Simulation summary

compound, system, theory, remark, result
third transition state in the aqueous cleavage of the Si-O bond of Si(OH)3-OAl(OH)3⁻ (a cluster model of a silicate of Al) by F⁻, "3 further explicit waters, etchant at 1 mol/L, associative path; at this point: Si-O breaks", ωB97M-V/SMD//B3LYP-D4, continuum solvation is poor at so high a charge, Wiberg bond index (WBI) for the Si-O bond to the departing group 0.23; charge of the central Si in Knizia's intrinsic atomic orbital scheme 1.92 e; charge of the departing O atom in the intrinsic atomic orbital basis -0.87 e
first intermediate in the aqueous cleavage of the Si-O bond of Si(OSiH3)(OH)2-OH (a cluster model of SiO2) by HF with HCl, "3 further explicit waters, etchant at 1 mol/L, its parts already together, associative path; at this point: adduct", ωB97M-V/SMD//B3LYP-D4, -, Wiberg bond index (WBI) for the Si-O bond to the departing group 0.73; charge of the central Si in Knizia's intrinsic atomic orbital scheme 1.93 e; charge of the departing O atom in the intrinsic atomic orbital basis -0.91 e; Wiberg index of the Si–F bond just formed 0.51
second intermediate in the aqueous cleavage of the Si-O bond of Si(OSiH3)F2-OSiH3 (a cluster model of SiO2) by water, "2 further explicit waters, in pure water, associative path; at this point: adduct", ωB97M-V/SMD//B3LYP-D4, -, Wiberg bond index (WBI) for the Si-O bond to the departing group 0.69; charge of the central Si in Knizia's intrinsic atomic orbital scheme 1.95 e; charge of the departing O atom in the intrinsic atomic orbital basis -1.02 e
the second transition state in the aqueous cleavage of the Si-O bond of SiF3-OSiH3 (a cluster model of SiO2) by H3PO4, "2 further explicit waters, etchant at 1 mol/L, associative path; at this point: Si-O forms", ωB97M-V/SMD//B3LYP-D4, -, Wiberg bond index (WBI) for the Si-O bond to the departing group 0.64; charge of the central Si in Knizia's intrinsic atomic orbital scheme 2.01 e; charge of the departing O atom in the intrinsic atomic orbital basis -1.00 e; Wiberg bond index of the forming Si–O bond 0.06
the first transition state in the aqueous cleavage of the Si-O bond of Si(OSiH3)3-OH (a cluster model of SiO2) by water (helped by H2PO4⁻), "3 further explicit waters, etchant at 1 mol/L, associative path; at this point: Si-O forms", ωB97M-V/SMD//B3LYP-D4, -, Wiberg bond index (WBI) for the Si-O bond to the departing group 0.68; charge of the central Si in Knizia's intrinsic atomic orbital scheme 1.90 e; charge of the departing O atom in the intrinsic atomic orbital basis -0.84 e; Wiberg bond index of the forming Si–O bond 0.19
second transition state in the aqueous cleavage of the Si-O bond of Si(OH)3-OH by OH⁻, "2 further explicit waters, etchant at 1 mol/L, associative path; at this point: Si-O breaks", ωB97M-V/SMD//B3LYP-D4, -, Wiberg bond index (WBI) for the Si-O bond to the departing group 0.22; charge of the central Si in Knizia's intrinsic atomic orbital scheme 1.89 e; charge of the departing O atom in the intrinsic atomic orbital basis -0.92 e
first intermediate in the aqueous cleavage of the Si-O bond of Si-OH at a bridgehead of the cage Si(OSiH2O)3SiH (a cluster model of SiO2) by H3PO4, "3 further explicit waters, etchant at 1 mol/L, associative path; at this point: adduct", ωB97M-V/SMD//B3LYP-D4, -, Wiberg bond index (WBI) for the Si-O bond to the departing group 0.71; charge of the central Si in Knizia's intrinsic atomic orbital scheme 1.87 e; charge of the departing O atom in the intrinsic atomic orbital basis -0.86 e
"second transition state in the aqueous cleavage of the Si-O bond of Si-OH at a corner of the cage Si4O6, whose other corners bear H (a cluster model of SiO2) by F⁻", "3 further explicit waters, etchant at 1 mol/L, associative path; at this point: Si-O breaks and H transfer", ωB97M-V/SMD//B3LYP-D4, -, Wiberg bond index (WBI) for the Si-O bond to the departing group 0.07; charge of the central Si in Knizia's intrinsic atomic orbital scheme 1.99 e; charge of the departing O atom in the intrinsic atomic orbital basis -0.84 e
fourth intermediate in the aqueous cleavage of the Si-O bond of Si(OH)3-OSi(CH3)3 (a cluster model of a silylated oxide or low-k film) by H3PO4, "3 further explicit waters, etchant at 1 mol/L, associative path; at this point: adduct", ωB97M-V/SMD//B3LYP-D4, -, Wiberg bond index (WBI) for the Si-O bond to the departing group 0.36; charge of the central Si in Knizia's intrinsic atomic orbital scheme 1.89 e; charge of the departing O atom in the intrinsic atomic orbital basis -0.82 e
third transition structure of water cleaving the Si-O bond of SiF3-OSiH3 (SiO2 cluster model) in aqueous solution, "4 further explicit waters, in pure water, associative path; at this point: Si-O breaks and H transfer", ωB97M-V/SMD//B3LYP-D4, -, Wiberg bond index (WBI) for the Si-O bond to the departing group 0.14; charge of the central Si in Knizia's intrinsic atomic orbital scheme 2.07 e; charge of the departing O atom in the intrinsic atomic orbital basis -0.89 e
second transition state in the aqueous cleavage of the Si-O bond of Si(OSiH3)3-OH (a cluster model of SiO2) by water (helped by acetic acid), "3 further explicit waters, etchant at 1 mol/L, associative path; at this point: Si-O breaks and 2 H transfers", ωB97M-V/SMD//B3LYP-D4, -, Wiberg bond index (WBI) for the Si-O bond to the departing group 0.46; charge of the central Si in Knizia's intrinsic atomic orbital scheme 1.89 e; charge of the departing O atom in the intrinsic atomic orbital basis -0.77 e
the first transition state in the aqueous cleavage of the Si-O bond of Si(CF3)(OH)2-OSiH3 (a cluster model of a low-k film or a silane's monolayer) by OH⁻, "3 further explicit waters, etchant at 1 mol/L, associative path; at this point: Si-O forms and 2 H transfers", ωB97M-V/SMD//B3LYP-D4, -, Wiberg bond index (WBI) for the Si-O bond to the departing group 0.68; charge of the central Si in Knizia's intrinsic atomic orbital scheme 1.74 e; charge of the departing O atom in the intrinsic atomic orbital basis -1.02 e; Wiberg bond index of the forming Si–O bond 0.24
the second transition state in the aqueous cleavage of the Si-O bond of Si(OH)3-OH by water (helped by NH4⁺), "3 further explicit waters, etchant at 1 mol/L, associative path; at this point: Si-O breaks and H transfer", ωB97M-V/SMD//B3LYP-D4, -, Wiberg bond index (WBI) for the Si-O bond to the departing group 0.42; charge of the central Si in Knizia's intrinsic atomic orbital scheme 1.88 e; charge of the departing O atom in the intrinsic atomic orbital basis -0.77 e
third transition state in the aqueous cleavage of the Si-O bond of Si(OSiH3)3-OH (a cluster model of SiO2) by HO2⁻ (keeping its O-O bond), "3 further explicit waters, etchant at 1 mol/L, associative path; at this point: Si-O breaks", ωB97M-V/SMD//B3LYP-D4, -, Wiberg bond index (WBI) for the Si-O bond to the departing group 0.24; charge of the central Si in Knizia's intrinsic atomic orbital scheme 1.86 e; charge of the departing O atom in the intrinsic atomic orbital basis -0.74 e
the second transition state in the aqueous cleavage of the Si-O bond of Si(CH3)2(OH)-OSiH3 (a cluster model of a low-k organosilicate) by HF2⁻ with NH4⁺, "3 further explicit waters, etchant at 1 mol/L, its parts already together, associative path; at this point: Si-O breaks and H transfer", ωB97M-V/SMD//B3LYP-D4, -, Wiberg bond index (WBI) for the Si-O bond to the departing group 0.21; charge of the central Si in Knizia's intrinsic atomic orbital scheme 1.72 e; charge of the departing O atom in the intrinsic atomic orbital basis -0.90 e
second transition state in the aqueous cleavage of the Si-O bond of Si(OH)3-OSi(NH2)3 (a cluster model of silicon oxynitride) by water (helped by H3PO4), "3 further explicit waters, etchant at 1 mol/L, associative path; at this point: 2 H transfers", ωB97M-V/SMD//B3LYP-D4, -, Wiberg bond index (WBI) for the Si-O bond to the departing group 0.37; charge of the central Si in Knizia's intrinsic atomic orbital scheme 1.88 e; charge of the departing O atom in the intrinsic atomic orbital basis -0.89 e
second intermediate in the aqueous cleavage of the Si-O bond of Si(OH)2F-OH by F⁻ with NH4⁺, "3 further explicit waters, etchant at 1 mol/L, its parts already together, associative path; at this point: adduct", ωB97M-V/SMD//B3LYP-D4, a structure keeps a stray imaginary mode, Wiberg bond index (WBI) for the Si-O bond to the departing group 0.40; charge of the central Si in Knizia's intrinsic atomic orbital scheme 1.97 e; charge of the departing O atom in the intrinsic atomic orbital basis -0.72 e
second transition state in the aqueous cleavage of the Si-O bond of Si(C6H5)(OH)2-OSiH3 (a cluster model of a low-k film or a silane's monolayer) by OH⁻, "3 further explicit waters, etchant at 1 mol/L, associative path; at this point: Si-O breaks", ωB97M-V/SMD//B3LYP-D4, -, Wiberg bond index (WBI) for the Si-O bond to the departing group 0.22; charge of the central Si in Knizia's intrinsic atomic orbital scheme 1.78 e; charge of the departing O atom in the intrinsic atomic orbital basis -1.05 e
first transition state in the aqueous cleavage of the Si-O bond of SiH(SiH3)2-OH (a cluster model of silicon) by acid hydrolysis with H3O⁺, "3 further explicit waters, etchant at 1 mol/L, associative path; at this point: Si-O forms and H transfer", ωB97M-V/SMD//B3LYP-D4, -, Wiberg bond index (WBI) for the Si-O bond to the departing group 0.52; charge of the central Si in Knizia's intrinsic atomic orbital scheme 0.60 e; charge of the departing O atom in the intrinsic atomic orbital basis -0.75 e; Wiberg bond index of the forming Si–O bond 0.18
first intermediate in the aqueous cleavage of the Si-O bond of Si(OH)3-OSi(CH3)3 (a cluster model of a silylated oxide or low-k film) by water (helped by H3PO4), "3 further explicit waters, etchant at 1 mol/L, associative path; at this point: adduct", ωB97M-V/SMD//B3LYP-D4, -, Wiberg bond index (WBI) for the Si-O bond to the departing group 0.66; charge of the central Si in Knizia's intrinsic atomic orbital scheme 1.87 e; charge of the departing O atom in the intrinsic atomic orbital basis -0.98 e
first transition state in the aqueous cleavage of the Si-O bond of Si(NH2)3-OSiH3 (a cluster model of silicon oxynitride) by HO2⁻ (keeping its O-O bond), "3 further explicit waters, etchant at 1 mol/L, associative path; at this point: Si-O forms and H transfer", ωB97M-V/SMD//B3LYP-D4, -, Wiberg bond index (WBI) for the Si-O bond to the departing group 0.64; charge of the central Si in Knizia's intrinsic atomic orbital scheme 1.75 e; charge of the departing O atom in the intrinsic atomic orbital basis -1.02 e; Wiberg bond index of the forming Si–O bond 0.20
the second transition state in the aqueous cleavage of the Si-O bond of Si(OSi(OH)3)(OH)2-OSi(OH)3 (a cluster model of SiO2) by water (helped by H3PO4), "3 further explicit waters, etchant at 1 mol/L, associative path; at this point: Si-O breaks and 2 H transfers", ωB97M-V/SMD//B3LYP-D4, -, Wiberg bond index (WBI) for the Si-O bond to the departing group 0.36; charge of the central Si in Knizia's intrinsic atomic orbital scheme 1.90 e; charge of the departing O atom in the intrinsic atomic orbital basis -0.86 e
the first intermediate in the aqueous cleavage of the Si-O bond of Si(OSiH3)(OH)2-OSiH3 (a cluster model of SiO2) by H3PO4, "4 further explicit waters, etchant at 1 mol/L, associative path; at this point: adduct", ωB97M-V/SMD//B3LYP-D4, -, Wiberg bond index (WBI) for the Si-O bond to the departing group 0.58; charge of the central Si in Knizia's intrinsic atomic orbital scheme 1.87 e; charge of the departing O atom in the intrinsic atomic orbital basis -1.04 e
"first saddle point for aqueous HF2⁻ etching of the Si-O bond of Si(CH3)(OH)2-OSiH3, modelling a low-k organosilicate", "4 further explicit waters, etchant at 1 mol/L, associative path; at this point: Si-F forms", ωB97M-V/SMD//B3LYP-D4, -, Wiberg bond index (WBI) for the Si-O bond to the departing group 0.64; charge of the central Si in Knizia's intrinsic atomic orbital scheme 1.80 e; charge of the departing O atom in the intrinsic atomic orbital basis -1.03 e; Wiberg bond index of the forming Si–F bond 0.21